Simulation summary

tetragonal RhCo5Pt2 [I4/mmm] by DFT (r2SCAN) → DOS within ~0.4 eV of EF 0.897 states/eV per atom, spin polarization near EF -63.63 %, largest single-site spin moment (m_max) 2.059 μ_B